Simulation summary

Within rev-vdW-DF2, Mg3PbO4 (space group No. 107) is found to have a D_calc of 5.916 g/cm^3, an avg. NN distance r_NN of 2.091 Å, an a of 3.057 Å, a lattice parameter c of 20.68 Å and an avg. 1NN shell distance (Mg site) of 2.122 Å. Within LDA, HfSi7C8 (space group No. 156) is found to have a D_calc of 4.533 g/cm^3, an avg. NN distance r_NN of 1.897 Å, an a of 3.107 Å, a lattice parameter c of 20.65 Å and an average distance from the Hf site to its 4 nearest neighbors of 2.085 Å. Within PBEsol, FeCoNiPt (space group No. 123) is found to have a D_calc of 12.79 g/cm^3, an avg. NN distance r_NN of 2.503 Å, an a of 3.670 Å, a lattice parameter c of 7.106 Å and an average distance from the Co site to its 12 nearest neighbors of 2.569 Å. Pt3SSe4Te (space group Cm) was studied in PBE+D3(BJ), where its D_calc equals 9.288 g/cm^3, its avg. NN distance r_NN equals 2.477 Å, its a equals 11.32 Å, its lattice parameter b equals 3.548 Å, its lattice parameter c equals 10.66 Å and its β (conventional cell) equals 117.6 deg. Within PBEsol, PdCoB2 (space group No. 31) is found to have a D_calc of 8.676 g/cm^3, an avg. NN distance r_NN of 1.976 Å, an a of 3.023 Å, a lattice parameter b of 5.958 Å, a lattice parameter c of 3.974 Å and an average distance from the Pd site to its 7 nearest neighbors of 2.386 Å. Ba2ZrHfO6 (space group No. 123) was studied in PBEsol, where its D_calc equals 7.318 g/cm^3, its avg. NN distance r_NN equals 2.253 Å, its a equals 4.172 Å, its lattice parameter c equals 8.347 Å and its average distance from the Hf site to its 4 nearest neighbors equals 2.079 Å. Experiment gives NiGa (Pm-3m) a = 2.886 Å (B2). Within PBE, B2 NiGa (space group No. 221) is found to have a D_calc of 8.568 g/cm^3, an avg. NN distance r_NN of 2.529 Å, an a of 2.920 Å and an average distance from the Ni site to its 8 nearest neighbors of 2.529 Å. Within PBEsol, MoCo (space group No. 221) (remark: not the ground state) is found to have a D_calc of 9.909 g/cm^3, an avg. NN distance r_NN of 2.564 Å, an a of 2.961 Å and an average distance from the Mo site to its 8 nearest neighbors of 2.564 Å.